Simulation summary

* a free-standing (001) film of 6 cation layers cut from polar orthorhombic (Pca21) Hf0.5Zr0.5O2, polar axis c, Hf and Zr in alternate planes, 1×2 cell, with 3 × (F⁻ added on the positive face and O replaced by F on the negative face) per 53 Å² cell: r²SCAN+rVV10 (remark: not checked against measurements; it may have no barrier to the lower form; only metastable) effective coordination number in cation layer 1, counted from the positively polarized surface 5.8, effective coordination number in cation layer 2, counted from the positively polarized surface 6.7, effective coordination number in cation layer 3, counted from the positively polarized surface 6.7, effective coordination number in cation layer 4, counted from the positively polarized surface 6.7, effective coordination number in cation layer 5, counted from the positively polarized surface 6.6, effective coordination number in cation layer 6, counted from the positively polarized surface 5.7
* monoclinic Ga₂O₃, Tc-on-Ga substitution, on the Ga site with 6 O neighbours at a mean 2.00 Å, net spin 2 μB at charge +2 and 3 μB at charge +1: DFT-HSE06 (remark: such barriers missed their lab check, and real ones can be far lower) ΔEb for electron capture, q = +2 (classical, from potential energy curves along the configuration coordinate) 1.25 eV, electron capture barrier from Marcus theory (initial charge state +2) 1.50 eV
* hydrogenated amorphous silicon carbide (a-SiC:H, 42 at.% H, Si₄₀C₄₄H₆₀ cell), reaction Si-CH3 + HF → Si-F + CH4 of one molecule with one Si-CH3 bond, at one 1.88 Å bond picked as typical, with the attacked Si bonded to 1 H and 3 C, and the leaving C to 3 H and 1 Si at angles of 109°, 111° and 115° to the bond, at the transition state: r²SCAN+rVV10 (remark: the glass is a bond-switching model) partial-Hessian imaginary frequency (remaining host atoms fixed) 295 cm⁻¹, d(Si–C) between the attacked and leaving atoms 2.32 angstrom, Si(attacked)–F(molecule) distance 2.57 angstrom, d(F_molecule–H_transferred) 1.46 angstrom, distance between the leaving-group carbon and the transferring hydrogen 1.19 angstrom
* the reaction Al(CH3)3* + RuF5* → Al(CH3)3F* + RuF4* on Ru(0001): harmonic transition-state theory on rev-vdW-DF2 (remark: this method missed its lab check on barriers; a bond is so stretched that an adsorbate may be little more than its pieces; a pose with a barely broken bond is lower; a lower path, on which other bonds change too, may exist; no saddle, as the path falls straight to the products; further bonds break past the saddle) log10 of the reverse rate constant in s⁻¹ at 300 °C, per site at unit coverages -5.7
* IGZO (InGaZnO₄) (space group P2/m), Oᵢ defect, ordered cation arrangement, net magnetization 1 μB (q = -1), 0 μB (q = -2): DFT-HSE06 (remark: one charge is never the lowest (negative U); such barriers missed their lab check, and real ones can be far lower) ΔEb for electron capture, q = -1 (classical, from potential energy curves along the configuration coordinate) 0.14 eV, electron capture barrier from Marcus theory (initial charge state -1) 0.09 eV
* gaseous SCl2, name: sulfur dichloride: ωB97M-V//ωB97X-D3(BJ) (remark: not checked against measurements) vertical IP 9.56 eV, E(neutral) − E(anion) with both at the neutral equilibrium geometry 0.21 eV, negative-ion vertical detachment energy 3.79 eV
* TiIrGe (space group Pnma), geometry optimized at the r²SCAN level, axis convention b < a < c: LAK ρ₀λ product along a (constant mean free path approximation) 23.0 ×10⁻¹⁶ Ω m², ρλ along the b axis at constant λ 18.9 ×10⁻¹⁶ Ω m², product of bulk resistivity and electron mean free path for current along c, with constant mean free path 12.7 ×10⁻¹⁶ Ω m², resistivity times electron mean free path (same λ for all states, from the directional mean of the conductivity) 17.1 ×10⁻¹⁶ Ω m²
* fluorinated α-Al2O3(0001), with 10.2 F per nm², reaction Al(NMe2)* + 2 F* → Al vacancy + AlF2(NMe2)(g) at a top Al atom (originally bonded to 3 F and 3 O), in a rebuilt form of the surface, 1.37 nm² cell: r²SCAN+rVV10 (remark: not checked against measurements; the starting site has a lower form; the surface has many rebuilt forms, and lower ones may exist) desorption energy of the volatile etch product 5.55 eV
* H₂(a) + F(a) → HF(a) + H(a) on Mo(321): harmonic transition-state theory on rev-vdW-DF2 (remark: this method missed its lab check on barriers) log10 of the site-normalized forward rate constant in s⁻¹ at unit coverages, 200 °C -1.9, log10 of the site-normalized forward rate constant in s⁻¹ at unit coverages, 300 °C 0.7, log10 of the site-normalized forward rate constant in s⁻¹ at unit coverages, 400 °C 2.5, log10 of the reverse rate constant in s⁻¹ at 300 °C, per site at unit coverages 9.6
* Co_6 cluster on the clean NiAl(110) surface, lowest-energy isomer identified, without surface reaction: r²SCAN+rVV10 (remark: this method missed its lab check) cluster binding energy per atom vs. separated adatoms on the surface (positive = bound) 0.29 eV, ΔE for detaching one adatom to infinite separation on the surface 0.53 eV, energy released per atom on forming the adsorbed cluster from free gas-phase atoms (positive if exothermic) 3.94 eV, fragmentation energy, N → 4 + 2 atoms, both fragments adsorbed 0.88 eV, fragmentation energy, N → 3 + 3 atoms, both fragments adsorbed 1.13 eV
* an O vacancy near the interface of SiO2 on the polar faces of GaN, 5.9 Å into the amorphous SiO2 from interface 2, the N face, (000-1), of GaN against SiO2, at a site bonded to 2 Si: DFT-r2SCAN (remark: one site in one model; a metastable level in HSE06; includes a wider rearrangement of the stack; not converged with the cell's size; the same calculation in HSE06 missed its lab check) trap energy ET − EV for the +2/+1 transition, with respect to the GaN valence band 1.98 eV, trap energy ET − EV for the +1/0 transition, with respect to the GaN valence band 1.29 eV
* the reaction Ru(C2H5)Cl(CO)3* → RuCl(CO)3* + C2H5* on Al-terminated RuAl(100): r²SCAN+rVV10//rev-vdW-DF2 (remark: the same calculation in rev-vdW-DF2 missed its lab check) ETS − EIS, with the adsorbed reactant as initial state 0.61 eV
* amorphous In-Ga-Zn oxide (In:Ga:Zn = 4:2:3), O atom (bonded to 1 In, 1 Ga and 1 Zn; 2.67 Å from the defect) at an O vacancy (charge +2; the missing O was bonded to 2 In, 1 Ga and 1 Zn; nearest metals In at 2.0 Å, Zn at 2.3 Å, Ga at 2.3 Å, In at 2.7 Å and In at 3.4 Å): DFT-r2SCAN (remark: such values missed their lab check; a learned potential made the glass; the structure isn't a minimum in HSE06) nuclear quadrupole coupling constant C_Q of ¹⁷O -4.27 MHz, quadrupolar asymmetry 0.29
* monoclinic ZrO₂ of space group P21/c doped with Al (6.25% of cation sites) and Y (6.25% of cation sites), compensated by vacancies on 3.12% of O sites, σ = 0, single SQS configuration, Zr₂₈Al₂Y₂O₆₂: DFT (LDA) (remark: not checked against measurements) minimum pseudocubic lattice parameter 5.113 angstrom, second-longest pseudocubic lattice parameter 5.159 angstrom, max(apc, bpc, cpc) 5.240 angstrom
* gaseous [AlF3]2, name: aluminium trifluoride dimer: ωB97X-D3(BJ) ZPE 0.485 eV, minimum harmonic frequency ω_min 30 cm⁻¹, maximum harmonic vibrational wavenumber 976 cm⁻¹
* bixbyite In2O3 (space group Ia-3), Os on In's site, in its lowest form at each charge: DD-r²SCAN (remark: the supercell may bias an open shell's anisotropy; not checked against measurements) (dE_f/dε_∥)_min over orientations, (001) biaxial strain, tension positive, q = +1, EF = E_VBM 36 meV/%, largest (most positive) strain derivative of the formation energy among defect orientations, (001) biaxial tension, charge state +1, Fermi level at the valence band maximum 67 meV/%, strain derivative of the defect formation energy for uniaxial stress along [110] (tensile strain positive), charge state +1, EF at the VBM, minimum over defect orientations 4 meV/%, max ∂E_form/∂ε for [110] uniaxial stress, tension positive, maximum taken over orientations, charge state q = +1, εF = VBM 25 meV/%